Simulation summary

## rhombohedral arsenic pentachloride (AsCl5) (space group R3m)
r²SCAN+D4 results
magnetic moment: 0.00 Bohr magnetons per atom

## orthorhombic MnSrAs2 (space group Imm2)
r²SCAN results
magnetic moment: 0.00 Bohr magnetons per atom

## rhombohedral GdLiTe2 (space group R-3m)
r²SCAN results
magnetic moment: 0.00 Bohr magnetons per atom

## Ni6GaSe2 (space group I4mm)
PBEsol results
magnetic moment: 0.00 Bohr magnetons per atom